First-principles data

ordered LaZnAl0.5In0.5 (Cm) / WC (remark: doubtful: it includes the strain energy of another functional's geometry) / energy relative to the composition-weighted average of LaZnAl and LaZnIn in their C2/m forms: 4.159 meV per atom